DFT results

* bare Si(100), with buckled dimers (p(2×2)), I atom (bonded to Ti, and to Si of the surface; one of 3 alike) of intact adsorbed TiI4, coverage 0.85 per nm²: r²SCAN ΔSCF on r²SCAN+rVV10 geometries (remark: not checked against measurements; at best metastable, as a reacted form is lower) initial-state part of the I 3d5/2 shift (relative to I bonded to Ti in gaseous titanium tetraiodide) 0.70 eV